When aqueous [Ru(HO2)2(H2O)4]²⁺ (octahedral, singlet, ligand bound by 2 O, protonated at O ×2; ligand, in any protonation state: peroxide) is calculated with ωB97M-V/SMD//B3LYP-D4 with no outer waters, the Ru partial atomic charge (IAO) is 1.48 e, the average charge of one HO2 ligand from intrinsic atomic orbital analysis is -0.19 e, the mean IAO charge of the aqua ligands is 0.22 e and the IAO charge on the most positive H is 0.454 e. We ran ωB97M-V/SMD//B3LYP-D4 with no outer waters on Ru(NO3)(H2O)5²⁺ (aq) (octahedral, doublet, ligand bound by 1 O; ligand, in any protonation state: nitrate) and found that its Ru partial atomic charge (IAO) is 1.43 e, its NO3 ligand group charge from intrinsic atomic orbital analysis is -0.61 e, its mean IAO charge of the aqua ligands is 0.24 e, its IAO charge on the most positive H is 0.458 e and its spin population at the Ru center is 0.91. When [RuF2(OH)4]2- in aqueous media (octahedral structure, 2S + 1 = 3) is calculated with ωB97M-V/SMD//B3LYP-D4 with no outer waters, the Ru partial atomic charge (IAO) is 1.73 e, the average net charge per F ligand from IAO population analysis is -0.72 e, the average OH ligand charge (IAO) is -0.57 e, the IAO charge on the most positive H is 0.381 e and the spin population at the Ru center is 1.67. We ran ωB97M-V/SMD//B3LYP-D4 with no outer waters on Ru(C8H5O4)(OH)(H2O)4⁺ (aq) (octahedral, doublet, ligand bound by 1 carboxyl O, protonated at carboxyl O; ligand, in any protonation state: phthalate) and found that its Ru partial atomic charge (IAO) is 1.34 e, its intrinsic atomic orbital charge on the phthalate ligand is -0.52 e, its mean IAO charge of the aqua ligands is 0.16 e, its net charge of the coordinated OH group in the intrinsic atomic orbital basis is -0.47 e, its IAO charge on the most positive H is 0.447 e and its spin population at the Ru center is 0.86. When aqueous [RuO(O2)(OH)3]⁻ (trigonal bipyramidal, triplet, ligand bound by 1 O; ligand, in any protonation state: peroxide) is calculated with ωB97M-V/SMD//B3LYP-D4 with no outer waters (remark: a ligand is largely a radical, so the oxidation state is only formal), the Ru partial atomic charge (IAO) is 1.67 e, the O2 ligand group charge from intrinsic atomic orbital analysis is -0.65 e, the average OH ligand charge (IAO) is -0.47 e, the intrinsic atomic orbital (IAO) partial charge of the oxo ligand is -0.61 e, the IAO charge on the most positive H is 0.399 e and the spin population at the Ru center is 0.59. We ran ωB97M-V/SMD//B3LYP-D4 with no outer waters on the aqueous [Ru(SO4)(H2O)5] complex (octahedral, singlet, ligand bound by 1 sulfuryl O; ligand, in any protonation state: sulfate) (remark: a structure keeps a stray imaginary mode) and found that its Ru partial atomic charge (IAO) is 0.91 e, its SO4 ligand group charge from intrinsic atomic orbital analysis is -1.58 e, its mean IAO charge of the aqua ligands is 0.13 e and its IAO charge on the most positive H is 0.434 e. When [Ru(NH3)2(H2O)4]³⁺(aq) (geometry: octahedral, multiplicity: 2) is calculated with ωB97M-V/SMD//B3LYP-D4 with no outer waters, the Ru partial atomic charge (IAO) is 1.37 e, the IAO group charge q(NH₃), mean per ammine ligand is 0.35 e, the mean IAO charge of the aqua ligands is 0.23 e, the IAO charge on the most positive H is 0.458 e and the spin population at the Ru center is 0.96. When [Ru(C2H4N4)(H2O)5]³⁺(aq) (octahedral, doublet, ligand bound by 1 ring N, protonated at ring N; ligand, in any protonation state: 3-amino-1,2,4-triazole) is calculated with ωB97M-V/SMD//B3LYP-D4 with no outer waters, the Ru partial atomic charge (IAO) is 1.37 e, the intrinsic atomic orbital charge on the 3-amino-1,2,4-triazole ligand is 0.49 e, the mean IAO charge of the aqua ligands is 0.23 e, the IAO charge on the most positive H is 0.456 e and the spin population at the Ru center is 0.88.